Calculated properties

Within r²SCAN+rVV10, Tl2HgSe4 in Cmc21 is found to have a bulk modulus K of 31 GPa.
Within PBE, LaCuZn in Pnma is found to have a bulk modulus K of 57 GPa.
Within r2SCAN, CaCu2Si2 in I4/mmm (no spin) is found to have a bulk modulus K of 101 GPa. Measurements on CaCu2Si2 (I4/mmm) find a bulk modulus of 93 GPa.
Within r²SCAN+rVV10, rhombohedral CsGeBr3 in R3m is found to have a bulk modulus K of 15 GPa.
Within r²SCAN+rVV10, U2O3Cl4 in C2/m is found to have a bulk modulus K of 26 GPa.
Within r2SCAN, Ti3Mo3Ge2C in P-62m is found to have a bulk modulus K of 197 GPa.
KAuO2 in Immm was studied in r²SCAN+rVV10, where its bulk modulus K equals 40 GPa.
NpTeSe in Immm was studied in r²SCAN+rVV10, where its bulk modulus K equals 55 GPa.
Pd6PbTe2 in I4mm was studied in r2SCAN, where its bulk modulus K equals 102 GPa.
BaMg5P4 in P-3m1 was studied in r2SCAN, where its bulk modulus K equals 60 GPa.
ScHfIr6B2 in P4/mmm was studied in r2SCAN, where its bulk modulus K equals 265 GPa.
EuRhSi in P4/nmm was studied in r2SCAN, where its bulk modulus K equals 72 GPa.